Computed values

Pa2Ir6B (Fm-3m) by r2SCAN -> wavelength of the reflectance dip 430 nm, R at the reflectance dip 47 %
norbergite-type Fe₃BO₆ by r2SCAN+U -> E(VB) − E(VB−1) in the spin channel of the valence-band maximum 0.23 eV
Cu2SnTe3 (Imm2) by r2SCAN+rVV10 -> interband ε2 at 0.5 eV 8.1, interband ε2 at 0.75 eV 10, interband ε2 at 1 eV 12, interband ε2 at 1.25 eV 14, interband ε2 at 1.5 eV 10, interband ε2 at 2 eV 7.0
CaSn3(P2O7)2 (P21/c) by r2SCAN -> O 2p electron count per atom (filled states) 5.0, centre of gravity of the occupied O 2p states with respect to the top of the valence band -4.27 eV
LiY₂TaO₆ (R3) by r2SCAN -> ΔE_hull 66 meV atom⁻¹, cohesive energy (E_coh) 6.86 eV per atom, calculated density 5.95 g/cc, ΔEf with SOC -3.380 eV per atom
Pd₄CuAgAu₂ (P4/mmm) by r2SCAN -> formation enthalpy -0.1 eV per atom
Pd9ZnAl2 (P4/mmm) by r2SCAN -> 400–700 nm absorption cross section per volume of a sphere in water in the small-particle limit 15 μm²/μm³, 700–1350 nm absorption cross section per volume of a sphere in water in the small-particle limit 5.4 μm²/μm³
Y2Au3Ga2 (C2/m) by r2SCAN -> ρλ product along the least favorable axis 44.3 ×10⁻¹⁶ Ω m²